Computed values

Calculations on AgZn (space group Cmcm) with r²SCAN yield a hyperbolic window width of 0.00 eV and an average imaginary part of the interband relative permittivity (800–2500 nm) of 13.

Calculations on Ba2AgAu3Sn4 (space group P-4m2) with r²SCAN yield a hyperbolic window width of 0.00 eV and an average imaginary part of the interband relative permittivity (800–2500 nm) of 25.

Calculations on Cu₂(SeH)Se (space group No. 12) with r2SCAN+rVV10 yield a hyperbolic window width of 0.00 eV and an average imaginary part of the interband relative permittivity (800–2500 nm) of 14.

Calculations on Ca₂NiGa₃ (space group No. 194) with r²SCAN yield a hyperbolic window width of 0.00 eV and an average imaginary part of the interband relative permittivity (800–2500 nm) of 34.

Calculations on ScRuP (space group P-62m) with r²SCAN yield a hyperbolic window width of 1.14 eV and an average imaginary part of the interband relative permittivity (800–2500 nm) of 12.

With r²SCAN, we obtain for Zr₂TaAu (space group No. 47) a hyperbolic window width of 0.00 eV and an average imaginary part of the interband relative permittivity (800–2500 nm) of 41.

With r²SCAN, we obtain for Y₂Ni₄AuGe₃ (space group No. 115) a hyperbolic window width of 0.00 eV and an average imaginary part of the interband relative permittivity (800–2500 nm) of 30.

Calculations on Sc₂ZrN₂ (space group No. 71) with r²SCAN yield a hyperbolic window width of 0.33 eV and an average imaginary part of the interband relative permittivity (800–2500 nm) of 15.